{"compound": "ZrBr3", "space_group": "No. 193", "method": "r2SCAN+rVV10", "remark": "has imaginary modes; without LO-TO splitting", "highest-frequency Γ mode without LO–TO splitting [1/cm]": 241}